Simulation summary

| crystal | space group | case | method | remark | result |
|---|---|---|---|---|---|
| diamond cubic Si | Fd-3m | C on Si's site next to S on Si's site, charge 0, C3v symmetry, local vibrational mode: the only one, 2-fold degenerate | HSE06 at r²SCAN's lattice | - | harmonic wavenumber (64-site cell, one k-point) 812 cm-1 |
| TiCl4 adsorbate on Ge(111) with a complete Ge–Cl termination layer | - | intact molecule, surface coverage 0.80 nm^-2 | r²SCAN+rVV10 | - | shortest nonbonded distance from adsorbate Cl to surface Cl 3.67 Å; largest change in Ti-Cl bond length on adsorption 0.002 Å |
| regular Si-O bond near the interface of HfO2/SiO2 on Si0.75Ge0.25(001) strained to Si | - | 0.5 Å into the amorphous SiO2 from interface 1, the upper (001) face of Si0.75Ge0.25 against SiO2, total charge 0, reaction: Si-O + H2 → Si-H + H-O | r²SCAN+rVV10 + transition-state theory with a kT/h prefactor | one path at one site in one model; may include a change elsewhere in the stack; the reactants have a lower arrangement; not checked against measurements | log10 of the zero-point-corrected forward rate per second (at 125 °C) -12.0; log10 of the zero-point-corrected forward rate per second (at 400 °C) -1.6 |
| adsorbate-free Ru(0001) | - | Al atom (bonded to 3 Cl, and to 3 Ru of the surface) of intact adsorbed AlCl3, coverage 0.99 × 10¹⁴ cm⁻² | RPBE ΔSCF on r²SCAN+rVV10 geometries | its lab check passed, but had no case like this; its calibration, in a metal, may not carry over; at best metastable, as a reacted form is lower | core-level Al 2p3/2 binding energy (from the Fermi level, calibrated to one measured line) 73.52 eV |
| amorphous indium-gallium oxide (1:1 In:Ga) | - | O atom (bonded to 3 Ga; 2.81 Å from the defect) at interstitial H (charge -1; as a hydroxyl; nearest metals Ga at 2.5 Å, In at 2.7 Å, Ga at 2.8 Å, In at 3.1 Å and Ga at 3.3 Å) | HSE06 on r²SCAN geometries | such values missed their lab check; a learned potential made the glass; it may ionize in a larger cell; metals trap two of the electrons, and in HSE06 such forms are almost never as stable as charge +1; includes a lasting rearrangement of the glass | quadrupole coupling C_Q of ¹⁷O 6.69 MHz |
| a-InGaZnO4 (low density, 4.75 g/cc) | - | O atom (bonded to 2 In and 1 Ga; 2.84 Å from the defect) at interstitial H (charge -1; as H on metal; nearest metals In at 1.9 Å, In at 2.1 Å, In at 2.8 Å, In at 2.8 Å and Zn at 2.9 Å) | r²SCAN | such values missed their lab check; a learned potential made the glass; the structure isn't a minimum in HSE06; usually not the lowest form at this charge | quadrupole coupling C_Q of ¹⁷O 4.17 MHz; field-gradient asymmetry η 0.61 |
| isolated Al2O3(001) slab of 6 cation layers built from the θ phase (C2/m) | - | indexed on a 11.8 × 2.9 × 5.6 Å cell, 2×1 cell, with 1 × (3 O replaced by 2 N) on each face per 34 Å² cell | PBEsol on r²SCAN+rVV10 geometries | not checked against measurements | surface energy (mean of both faces, relative to the crystal and free NH3 and H2O at 0 K) 4.22 J/m²; energy relative to the bulk α (corundum, R-3c) phase and free NH3 and H2O at 0 K 845.1 meV per cation; energy of the crystal that it was cut from relative to the bulk α (corundum, R-3c) phase 94.7 meV per cation; energy change from the bare film (per 3 O replaced by 2 N, taking up NH3 and giving off H2O, negative if favorable) 3.986 eV; magnitude of the difference between its faces' vacuum levels 0.00 eV |
| bare Cu(111) | - | HfCl4 adsorbed on a full inhibitor layer of pyridine (bound by pyridine → C5H4N* + ½ H2; 4.7 per nm²), less one molecule per cell,, 1.48 nm² cell | rev-vdW-DF2//r²SCAN+rVV10 | not checked against measurements; it binds more strongly between the inhibitors | molecular adsorption energy (negative if bound) -0.60 eV |
| one Hf atom on free-standing monolayer 1H-MoS2 with a 21.8° tilt boundary of pentagons and heptagons, with S-S bonds | - | where it lands | r²SCAN+rVV10 | - | Bader charge of Hf 1.78 e; Hirshfeld moment of Hf 0.07 μB; net spin moment 2 μB; shortest Hf-S distance 2.48 Å; shortest Hf-Mo distance 2.71 Å |
| Ir | Fm-3m, cubic | tensile loading in the [210] direction, uniaxial stress state | r²SCAN | - | transverse strain (along [001], at 1% tensile strain) -0.3 %; transverse strain (along [001], at 2.5% tensile strain) -0.8 %; transverse strain (along [001], at 5% tensile strain) -1.6 %; transverse strain (along [001], at 7.5% tensile strain) -2.4 % |
| O at an interstitial site in amorphous Ga-Zn oxide (Ga:Zn = 2:1 at. ratio) | - | at a site where it rests at charge 0 as a peroxide ion, with O bonded to Zn at 1.94 Å, Ga at 2.20 Å, and O bonded to Ga at 1.90 Å, Zn at 2.00 Å, Fermi level at the conduction band minimum, against ½O2 | r²SCAN | a learned potential made the glass; not checked against measurements, and a related check on crystals missed; a single hole may be bound too weakly; one site in one model | formation energy (charge -1) 0.07 eV |
| rearranged form of bare C54-TiSi2(001), after adsorbing 3.8 H per nm² | - | removal of one surface atom as Ti(g), periodic surface cell, 1.57 nm² in area | RPBE//r²SCAN+rVV10 | not checked against measurements; an upper bound | removal energy (at the easiest site found, with any ligands taken from the surface) 6.10 eV |